DFT results

Formula & Space group & Theory & Mean ε2 of the transitions between bands from 800 to 2500 nm & Mean absorption of a small sphere in water from 700 to 1350 nm [μm² per μm³] & Mean absorption of a small sphere in water from 400 to 700 nm [μm² per μm³] \\
\hline
Bi$_{2}$InTe$_{4}$ & R-3m, No. 166 & r²SCAN+rVV10 & 20.5 & 2.51 & 7.6 \\
Nb$_{8}$Ru & Fmmm, No. 69 & r²SCAN+rVV10 & 48.4 & 3.7 & 10.9 \\
Ba$_{5}$Pd$_{2}$Au$_{5}$ & C2/m, No. 12 & r²SCAN & 22.3 & 9.9 & 25.0 \\
Mn$_{2}$Pt$_{5}$Zn & P4/mmm, No. 123 & r²SCAN & 27.0 & 4.6 & 11.1 \\
NbCuGe & Pnma, No. 62 & r²SCAN & 38.7 & 5.03 & 12.3 \\
Sc$_{12}$Ni$_{6}$Bi & R-3, No. 148 & r²SCAN & 35.8 & 5.5 & 15.7 \\
Mn$_{5}$GeB$_{2}$ & I4/mcm, No. 140 & r²SCAN & 32.5 & 4.8 & 14.7 \\
La$_{3}$Zn$_{3}$Ga$_{2}$ & Cmcm, No. 63 & r²SCAN & 38.7 & 4.7 & 15.5 \\